DFT results

compound; case; method; remark; reaction energy of the ligand's uptake [eV]
α-AlF3(11-20); reaction AlH* + F* + SiH4(g) → AlH2* + SiH3F(g) at a top Al atom (originally bonded to 5 F), 1.39 nm² cell; rev-vdW-DF2//r2SCAN+rVV10; not checked against measurements; 1.06
amorphous Al2O3 with 7.2 F per nm²; reaction AlCl2* + F* + SiCl4(g) → AlCl3* + SiFCl3(g) at a top Al atom (originally bonded to 2 O and 2 F), 1.11 nm² cell; rev-vdW-DF2//r2SCAN+rVV10; "not checked against measurements; a state may be metastable; one patch of a glass that a learned potential made; the surface is metastable, as it has a lower form"; 0.67
fluorinated wz-ZnO(10-10), 11.9 F nm⁻²; reaction Zn* + F* + Hhfac(g) → Zn(hfac)* + HF(g) at a top Zn atom (originally bonded to 4 F and 1 O), 1.34 nm² surface cell; ωB97M-V//r2SCAN+rVV10; "not checked against measurements; the surface is metastable, as it has a lower form"; -0.36
fluorinated monoclinic ZrO2(-111), with 18.0 F per nm²; reaction ZrBr2* + F* + SiBr4(g) → ZrBr3* + SiFBr3(g) at a top Zr atom (originally bonded to already come out onto the surface, 6.4 Å from its site, and has 6 F), in a rebuilt form of the surface, 1.33 nm² cell; HSE06-D3(BJ)//r2SCAN+rVV10; "not checked against measurements; a state may be metastable; the surface has many rebuilt forms, and lower ones may exist; the surface is metastable, as it has a lower form"; -0.29
bare bixbyite In2O3(111); reaction InCl3* + DME(g) → InCl3(DME)* (DME = 1,2-dimethoxyethane) at a top In atom (originally bonded to 5 O), 1.78 nm² cell; RPBE//r2SCAN+rVV10; "not checked against measurements; a state may be metastable; the last uptake includes an O atom's return to its site"; -0.38
five-coordinate site of GaF3(01-12); reaction GaCl2* + F* + SiCl4(g) → GaCl3* + SiFCl3(g) at a top Ga atom (originally bonded to 5 F), 2.01 nm² surface cell; RPBE//r2SCAN+rVV10; "not checked against measurements; a state may be metastable"; -0.61
amorphous HfF4; reaction HfCl3* + F* + HCl(g) → HfCl4* + HF(g) at a top Hf atom (originally bonded to 6 F), 1.39 nm² cell; RPBE//r2SCAN+rVV10; "not checked against measurements; a state may be metastable; one site of one small amorphous model"; 0.88
beta-ZrF4 (-111); reaction ZrBr* + F* + SiBr4(g) → ZrBr2* + SiFBr3(g) at a top Zr atom (originally bonded to 6 F), 1.80 nm² surface cell; RPBE//r2SCAN+rVV10; "not checked against measurements; a state may be metastable"; 0.40
NiCl2(10-14) with one added NiCl2 unit; reaction Ni(acac)* + Cl* + Hacac(g) → Ni(acac)2* + HCl(g) at the added Ni atom (originally bonded to 4 Cl), 1.44 nm² cell; HSE06-D3(BJ)//r2SCAN+rVV10; not checked against measurements; -0.09
fluorinated β-Ga2O3 (010) surface with an F coverage of 11.6 nm⁻²; reaction Ga(OH)2* + F* + H2O(g) → Ga(OH)3* + HF(g) at a top Ga atom (originally bonded to 3 F and 2 O), 1.37 nm² surface cell; rev-vdW-DF2//r2SCAN+rVV10; "not checked against measurements; a state may be metastable; the surface is metastable, as it has a lower form"; 0.11
adsorbate-free m-HfO2(-111); reaction Hf* + Hdmae(g) → Hf(dmae)* + H* (on O) (dmae = 2-dimethylaminoethoxide) at a top Hf atom (originally bonded to 6 O), 1.31 nm² surface cell; rev-vdW-DF2//r2SCAN+rVV10; not checked against measurements; -2.41
F/NH-terminated β-Si3N4(0001) (6.0 F/nm², 6.0 NH/nm²); reaction Si* + F* + HCOOH(g) → Si(HCOO)* + HF(g) at a top Si atom (originally bonded to 3 N and 1 F), 1.50 nm² surface cell; ωB97M-V//r2SCAN+rVV10; not checked against measurements; 0.58